| Compound | System | Functional | Mean in-plane stress, positive in tension [N/m] |
|---|---|---|---|
| Hf6S10TeSe | sheet, ε_biax = +3% in plane | PBE | 2.400 |